{"compound": "ScSbGa2O6", "space_group": "Pcc2", "method": "LDA", "remark": "doubtful: it includes the strain energy of another functional's geometry", "ΔE_mix vs. Pcca ScGaO3 and Pcca SbGaO3 [meV atom⁻¹]": 15.27}